Simulation summary

r²SCAN, of the electrons alone, at long wavelengths predicts that strontium titanium oxide (SrTi2O5) in C2 has an optical anisotropy Δn of 0.134 and an index of refraction (n) of 2.332.
r²SCANh, of the electrons alone, at long wavelengths predicts that MgTiMoO6 in R3 has an optical anisotropy Δn of 0.163 and an index of refraction (n) of 2.191.
r²SCAN, of the electrons alone, at long wavelengths predicts that Al5O3(PO4)3 in C2 has an optical anisotropy Δn of 0.011 and an index of refraction (n) of 1.538.
r²SCAN, of the electrons alone, at long wavelengths predicts that LiYMgWN4 in Pna2_1 has an optical anisotropy Δn of 0.056 and an index of refraction (n) of 2.256.
r²SCANh, of the electrons alone, at long wavelengths predicts that CdGe4Te4Se in P3m1 has an optical anisotropy Δn of 0.884 and an index of refraction (n) of 4.444.
r²SCAN+U, of the electrons alone, at long wavelengths gives niobium vanadium oxide (NbVO5) in P4/n an optical anisotropy Δn of 0.298 and an index of refraction (n) of 2.242.
r²SCANh, of the electrons alone, at long wavelengths predicts that LiSi2As3 in Cmc2_1 has an optical anisotropy Δn of 0.196 and an index of refraction (n) of 3.051.
r²SCAN, of the electrons alone, at long wavelengths predicts that cesium lead iodide (CsPb2I5) in Cmmm has an optical anisotropy Δn of 0.293 and an index of refraction (n) of 2.412.
r²SCAN, of the electrons alone, at long wavelengths predicts that LiHoMgWN4 in Pna21 has an optical anisotropy Δn of 0.083 and an index of refraction (n) of 2.278.
r²SCAN, of the electrons alone, at long wavelengths predicts that MgTeS3 in R3c has an optical anisotropy Δn of 0.097 and an index of refraction (n) of 3.147.
r²SCANh, of the electrons alone, at long wavelengths gives barium lead titanium oxide (BaPbTi2O6) in I4mm an optical anisotropy Δn of 0.091 and an index of refraction (n) of 2.322.
Measurements on GaAs (F-43m) find a refractive index of 3.37 (near infrared). HSE06+D3, of the electrons alone, at long wavelengths predicts that cubic GaAs has an optical anisotropy Δn of 0.000 and an index of refraction (n) of 3.241.
r²SCAN+U, of the electrons alone, at long wavelengths gives W3TeO12 in P1 an optical anisotropy Δn of 0.083 and an index of refraction (n) of 2.380.
HSE06, on the structure from r²SCAN+U, of the electrons alone, at long wavelengths gives beryllium iron oxide (Be3FeO4) in P-43m an optical anisotropy Δn of 0.058 and an index of refraction (n) of 1.860.
r²SCANh, of the electrons alone, at long wavelengths predicts that ThWO5 in P-1 has an optical anisotropy Δn of 0.180 and an index of refraction (n) of 2.133.
HSEsol, of the electrons alone, at long wavelengths predicts that cesium yttrium tin sulfide (CsYSnS4) in P-1 has an optical anisotropy Δn of 0.407 and an index of refraction (n) of 2.108.
r²SCANh, of the electrons alone, at long wavelengths gives mercury zinc sulfide (Hg5Zn7S12) in P2_1 an optical anisotropy Δn of 0.040 and an index of refraction (n) of 2.469.
HSE06, of the electrons alone, at long wavelengths predicts that CaScTaNbO3N3 in R3 has an optical anisotropy Δn of 0.263 and an index of refraction (n) of 2.575.
r²SCAN, of the electrons alone, at long wavelengths gives KLuMo2O8 in Pbcn an optical anisotropy Δn of 0.123 and an index of refraction (n) of 1.831.
r²SCAN, of the electrons alone, at long wavelengths gives Zn4Si8O17(BO3)2 in P1 an optical anisotropy Δn of 0.047 and an index of refraction (n) of 1.553.
HSE06, on the structure from r²SCAN+U, of the electrons alone, at long wavelengths gives Fe4B6O13 in Cc an optical anisotropy Δn of 0.016 and an index of refraction (n) of 1.706.
HSE06, of the electrons alone, at long wavelengths gives Cu2Al2TeSe3 in C2 an optical anisotropy Δn of 0.009 and an index of refraction (n) of 2.576.
HSE06, of the electrons alone, at long wavelengths gives Sb4B2O9 in P2_12_12 an optical anisotropy Δn of 0.206 and an index of refraction (n) of 1.678.
r²SCANh, of the electrons alone, at long wavelengths predicts that aluminum rhenium oxide (AlRe3O12) in R3m has an optical anisotropy Δn of 0.043 and an index of refraction (n) of 1.601.